DFT results

According to r2SCAN, Fe2 Mn1 [Cmcm, #63] has a real part ε1 of the complex permittivity for 633 nm light of -1.3 and an imaginary dielectric function ε2(633 nm) of 18.
According to r2SCAN+rVV10, C5H12Cl2N4OZn [P-1, #2] has a VB1–VB2 splitting of 0.01 eV.
At the r2SCAN level, Al1 Au2 Ba1 Ge1 [P4/nmm, #129] shows a real part ε1 of the complex permittivity for 633 nm light of 0.20 and an imaginary dielectric function ε2(633 nm) of 16.
According to r2SCAN+rVV10, LiAgSn2Se4 [Fmm2] has a calculated E_gap with SO coupling of 0.00 eV.
According to r2SCAN, Ca1 Ir2 La1 Mg4 [Amm2, #38] has a volume-normalized absorption cross section of a small nanosphere in water (400–700 nm) of 19 μm²/μm³ and a volume-normalized absorption cross section of a small nanosphere in water (700–1350 nm) of 6.7 μm²/μm³.
According to r2SCAN+rVV10, Hf2ZrSe6 [C2/m] has a volume per atom of 26.0 Å^3/atom.
According to r2SCAN, Y2RhSn2 [C2/m] has a Rh-site Vzz of 6.02 ×10²¹ V/m² and a η of the EFG at Rh of 0.60.
At the r2SCAN level, Ga1 Mg2 Pd1 [P2_1/m, #11] shows a Fermi-level DOS projected onto Pd 4d orbitals (per eV per Pd atom) of 0.15, a Fermi-level DOS projected onto Ga 4s orbitals (per eV per Ga atom) of 0.066 and a Fermi-level DOS projected onto Ga 4p orbitals (per eV per Ga atom) of 0.59.
According to r2SCAN, Al1 La2 Ru2 [Immm, #71] has an absolute value of the nuclear quadrupole coupling constant of ruthenium of 143 MHz, a highest-frequency Ru NQR line of 40.8 MHz, an Al-site Vzz of 4.25 ×10²¹ V/m², a η of the EFG at Al of 0.40, an absolute value of the nuclear quadrupole coupling constant of aluminum of 15.1 MHz and a highest-frequency Al NQR line of 4.39 MHz.
According to r2SCAN+U, O24 P6 Sb2 Ti1 V3 [P1, #1] has a volume per atom of 13.2 Å^3/atom.
According to r2SCAN, Cd3 F10 Tl4 [I4/mmm, #139] has a volume per atom of 17.8 Å^3/atom.
According to r2SCAN, Sr2NiAl4Ge2 [I4/mmm] has a CIE 1976 lightness of 75, a CIELAB a* of 0.00, a b* of -4 and a C* (CIELAB color) of 4.